Simulation summary

With RPBE, we obtain for grain-boundary diffusion of S along the Σ11 (113)[1-10] symmetric tilt boundary of fcc Rh (remark: the same calculation in r2SCAN missed its lab check) an Ea along [1-10], with any defect formation energy included of 1.72 eV, an Ea along [33-2], with any defect formation energy included of 2.00 eV, a minimum activation energy over directions, referenced to bulk diffusion of -0.35 eV and an effective boundary activation energy with segregation, Qgb + E_seg, minus the bulk activation energy (lowest-Q direction) of -0.99 eV.

Calculations on W self-diffusion along the Σ17 (530)[001] symmetric tilt grain boundary in bcc W with DFT-r2SCAN (remark: this method missed its lab check) yield an Ea along [001], with any defect formation energy included of 2.88 eV, an Ea along [3-50], with any defect formation energy included of 2.94 eV and a minimum activation energy over directions, referenced to bulk diffusion of -2.61 eV.

Calculations on Cd diffusion along the Σ5 (210)[001] symmetric tilt grain boundary in fcc Cu with DFT-r2SCAN (remark: this method missed its lab check) yield an Ea along [001], with any defect formation energy included of 1.39 eV and an Ea along [1-20], with any defect formation energy included of 1.39 eV.